When the oxygen self-interstitial in Ba1 Mg1 O2 (P4/nmm, No. 129) is calculated with HSE (remark: further charges may be stable), the charge-state transition level (0/2−) referenced to the VBM is 2.58 eV and the charge-state transition level (0/2−) under the CBM is 1.61 eV.